CaMg2LaAg4 [R-3m] by r2SCAN+D3(BJ)+SOC => density of states N(E) averaged over approximately EF ± 0.4 eV 0.542 states/eV per atom